Simulation summary

With harmonic transition-state theory on r²SCAN+rVV10//rev-vdW-DF2, we obtain for the reaction CH3OH* → CH2OH* + H* on Mo(110) precovered with 1.8 CH2CHCHCH2 per nm² (1.12 nm² cell) (remark: the same calculation in rev-vdW-DF2 missed its lab check on clean surfaces' barriers; the layer has a lower arrangement that the search missed) a log10 of the rate constant of the forward reaction in s⁻¹ at 200 °C of 5.6, a log10 of the rate constant of the forward reaction in s⁻¹ at 300 °C of 6.7, a log10 of the rate constant of the forward reaction in s⁻¹ at 400 °C of 7.5 and a lg(k$_{rev}$/s⁻¹) at 300 °C, site-normalised, unit coverages of -1.6.
With harmonic transition-state theory on r²SCAN+rVV10//rev-vdW-DF2, we obtain for the reaction Si2Cl6* → 2 SiCl3* on Si-terminated C54-TiSi2(111) precovered with 5.1 I per nm² (1.36 nm² cell) (remark: the same calculation in rev-vdW-DF2 missed its lab check on clean surfaces' barriers; the surface itself rearranges; the barrier may be too low, as DFT didn't follow the whole path; may be too fast, as any rise to the separated fragments isn't counted) a log10 of the rate constant of the forward reaction in s⁻¹ at 200 °C of -14.2, a log10 of the rate constant of the forward reaction in s⁻¹ at 300 °C of -9.5, a log10 of the rate constant of the forward reaction in s⁻¹ at 400 °C of -6.1 and a log10 of the reactive sticking coefficient at 300 °C, neglecting site blocking by the layer of -22.3.
Calculations on the reaction Ru(C6H6)(chd)* → Ru(C6H6)* + chd* on Al-terminated RuAl(100) precovered with 4.3 C2H5 per nm² (1.61 nm² cell, chd: 1,3-cyclohexadiene) with harmonic transition-state theory on rev-vdW-DF2 (remark: this method missed its lab check on clean surfaces' barriers; only an estimate, as no saddle converged; may be too fast, as any rise to the separated fragments isn't counted) yield a log10 of the rate constant of the forward reaction in s⁻¹ at 200 °C of -44.1, a log10 of the rate constant of the forward reaction in s⁻¹ at 300 °C of -34.5, a log10 of the rate constant of the forward reaction in s⁻¹ at 400 °C of -27.8 and a log10 of the reactive sticking coefficient at 300 °C, neglecting site blocking by the layer of -47.9.
Calculations on the reaction HCOOH* → COOH* + H* on Ru(0001) precovered with 0.6 cymene per nm² (1.59 nm² cell, cymene: p-cymene) with harmonic transition-state theory on r²SCAN+rVV10//rev-vdW-DF2 (remark: the same calculation in rev-vdW-DF2 missed its lab check on clean surfaces' barriers) yield a log10 of the rate constant of the forward reaction in s⁻¹ at 200 °C of 12.2, a log10 of the rate constant of the forward reaction in s⁻¹ at 300 °C of 12.2, a log10 of the rate constant of the forward reaction in s⁻¹ at 400 °C of 12.2 and a lg(k$_{rev}$/s⁻¹) at 300 °C, site-normalised, unit coverages of 3.2.
With harmonic transition-state theory on RPBE//rev-vdW-DF2, we obtain for the elementary step CH$_{3}$NH$_{2}$* → CH$_{3}$* + NH$_{2}$* on Ti$_{5}$Si$_{3}$(0001) with mixed Si/Ti termination (remark: the program warned about an electronic state) a log10 of the rate constant of the forward reaction in s⁻¹ at 200 °C of -2.9, a log10 of the rate constant of the forward reaction in s⁻¹ at 300 °C of -0.2, a log10 of the rate constant of the forward reaction in s⁻¹ at 400 °C of 1.7, a lg(k$_{rev}$/s⁻¹) at 300 °C, site-normalised, unit coverages of -13.3 and a log10 of the probability of reaction per surface impingement from the gas at 300 °C of -10.0.
Calculations on *CH$_{2}$CF$_{2}$ → *CHCF$_{2}$ + *H over Rh(100) with harmonic transition-state theory on RPBE//rev-vdW-DF2 yield a log10 of the rate constant of the forward reaction in s⁻¹ at 200 °C of 7.1, a log10 of the rate constant of the forward reaction in s⁻¹ at 300 °C of 8.1, a log10 of the rate constant of the forward reaction in s⁻¹ at 400 °C of 8.8, a lg(k$_{rev}$/s⁻¹) at 300 °C, site-normalised, unit coverages of 8.4 and a log10 of the probability of reaction per surface impingement from the gas at 300 °C of -4.2.
With harmonic transition-state theory on r²SCAN+rVV10//rev-vdW-DF2, we obtain for the reaction Ni(iPr-dad)* → Ni* + iPr-dad* on Al-terminated NiAl(100) (iPr-dad: 1,4-diisopropyl-1,4-diazabutadiene) (remark: the same calculation in rev-vdW-DF2 missed its lab check on barriers; the saddle has no imaginary mode on a rigid slab; the barrier may be too low, as DFT didn't follow the whole path; an earlier saddle may be higher) a log10 of the rate constant of the forward reaction in s⁻¹ at 200 °C of 3.8, a log10 of the rate constant of the forward reaction in s⁻¹ at 300 °C of 5.3, a log10 of the rate constant of the forward reaction in s⁻¹ at 400 °C of 6.4 and a lg(k$_{rev}$/s⁻¹) at 300 °C, site-normalised, unit coverages of 2.9.
With harmonic transition-state theory on rev-vdW-DF2, we obtain for the reaction Si2Cl6* → SiCl2SiCl3* + Cl* on Si-terminated IrSi(011) (axes b < a < c) precovered with 2.5 CH2CHCH2 per nm² (1.57 nm² cell) (remark: this method missed its lab check on clean surfaces' barriers; the barrier may be too high, as the path starts above the reactants' lowest state; may be too fast, as any rise to the separated fragments isn't counted) a log10 of the rate constant of the forward reaction in s⁻¹ at 200 °C of 0.2, a log10 of the rate constant of the forward reaction in s⁻¹ at 300 °C of 2.3, a log10 of the rate constant of the forward reaction in s⁻¹ at 400 °C of 3.8 and a log10 of the reactive sticking coefficient at 300 °C, neglecting site blocking by the layer of -10.6.
With harmonic transition-state theory on RPBE//rev-vdW-DF2, we obtain for the reaction Pt(CH3)3(Cp)* + O* → Pt(cyclo[CCHCHCHCH])(CH3)3* + OH* on Pt(111) a lg(k$_{f}$/s⁻¹) at 200 °C, site-normalised, unit coverages of 7.3, a lg(k$_{f}$/s⁻¹) at 300 °C, site-normalised, unit coverages of 8.4 and a lg(k$_{f}$/s⁻¹) at 400 °C, site-normalised, unit coverages of 9.1.
Calculations on the reaction CH3CH(CH3)OH* → CH3CH(CH3)O* + H* on Ir(111) precovered with 2.9 CH2CHCH2 per nm² (1.03 nm² cell) with harmonic transition-state theory on r²SCAN+rVV10//rev-vdW-DF2 (remark: the same calculation in rev-vdW-DF2 missed its lab check on clean surfaces' barriers; the layer rearranges into a higher form than its reference, and a lower one may exist; may be too fast, as any rise to the separated fragments isn't counted) yield a log10 of the rate constant of the forward reaction in s⁻¹ at 200 °C of 8.5, a log10 of the rate constant of the forward reaction in s⁻¹ at 300 °C of 9.2 and a log10 of the rate constant of the forward reaction in s⁻¹ at 400 °C of 9.7.
With harmonic transition-state theory on rev-vdW-DF2, we obtain for AlI$_{3}$* → AlI$_{2}$* + I* on an IrAl(110) slab (Al/Ir-terminated) with a preadsorbed I coverage of 4.9 nm⁻² (1.02 nm² cell) (remark: this method missed its lab check on clean surfaces' barriers; may be too fast, as any rise to the separated fragments isn't counted) a log10 of the rate constant of the forward reaction in s⁻¹ at 200 °C of 7.5, a log10 of the rate constant of the forward reaction in s⁻¹ at 300 °C of 8.4 and a log10 of the rate constant of the forward reaction in s⁻¹ at 400 °C of 9.0.
With harmonic transition-state theory on r²SCAN+rVV10//rev-vdW-DF2, we obtain for SiH$_{3}$N(CH$_{3}$)$_{2}$* dissociating to N(CH$_{3}$)$_{2}$* + SiH$_{3}$* on Mo/Si-terminated tetragonal MoSi$_{2}$ (110) (remark: the same calculation in rev-vdW-DF2 missed its lab check on barriers) a log10 of the rate constant of the forward reaction in s⁻¹ at 200 °C of 3.0, a log10 of the rate constant of the forward reaction in s⁻¹ at 300 °C of 4.7, a log10 of the rate constant of the forward reaction in s⁻¹ at 400 °C of 5.9, a lg(k$_{rev}$/s⁻¹) at 300 °C, site-normalised, unit coverages of 6.4 and a log10 of the probability of reaction per surface impingement from the gas at 300 °C of 0.0.
Calculations on the reaction CH3N(CH2)CH2* → CH2N(CH2)CH2* + H* on Al/Cu-terminated η2-CuAl(001) (axes b < c < a) with harmonic transition-state theory on rev-vdW-DF2 (remark: this method missed its lab check on barriers) yield a log10 of the rate constant of the forward reaction in s⁻¹ at 200 °C of 0.0, a log10 of the rate constant of the forward reaction in s⁻¹ at 300 °C of 2.3, a log10 of the rate constant of the forward reaction in s⁻¹ at 400 °C of 4.0 and a lg(k$_{rev}$/s⁻¹) at 300 °C, site-normalised, unit coverages of 7.0.
Calculations on SiH$_{3}$Cl* → SiH$_{2}$Cl* + H* over Si-terminated NiSi$_{2}$(111) in the presence of 5.2 CH$_{2}$CHCH$_{2}$ per nm² (1.15 nm² cell) with harmonic transition-state theory on r²SCAN+rVV10//rev-vdW-DF2 (remark: the same calculation in rev-vdW-DF2 missed its lab check on clean surfaces' barriers; the surface itself rearranges; the layer has a lower arrangement that the search missed; the layer rearranges into a higher form than its reference, and a lower one may exist; the search may have missed a lower arrangement of the layer) yield a log10 of the rate constant of the forward reaction in s⁻¹ at 200 °C of -1.4, a log10 of the rate constant of the forward reaction in s⁻¹ at 300 °C of 0.8, a log10 of the rate constant of the forward reaction in s⁻¹ at 400 °C of 2.3 and a lg(k$_{rev}$/s⁻¹) at 300 °C, site-normalised, unit coverages of -5.8.
With harmonic transition-state theory on r²SCAN+rVV10//rev-vdW-DF2, we obtain for the reaction Al(iPr-amd)I* → Al(iPr-amd)* + I* on Al-terminated Ni2Al3(10-11) (iPr-amd: N,N'-diisopropylacetamidinate) (remark: the same calculation in rev-vdW-DF2 missed its lab check on barriers) a log10 of the rate constant of the forward reaction in s⁻¹ at 200 °C of 8.9, a log10 of the rate constant of the forward reaction in s⁻¹ at 300 °C of 10.1, a log10 of the rate constant of the forward reaction in s⁻¹ at 400 °C of 11.0 and a lg(k$_{rev}$/s⁻¹) at 300 °C, site-normalised, unit coverages of 10.0.
With harmonic transition-state theory on optB88-vdW//rev-vdW-DF2, we obtain for the reaction Ti(NH3)CpCl* → Ti(NH3)(Cp)* + Cl* on N/Ti-terminated TiN(100) (remark: the same calculation in rev-vdW-DF2 missed its lab check on barriers) a log10 of the rate constant of the forward reaction in s⁻¹ at 200 °C of 5.4, a log10 of the rate constant of the forward reaction in s⁻¹ at 300 °C of 6.7 and a log10 of the rate constant of the forward reaction in s⁻¹ at 400 °C of 7.7.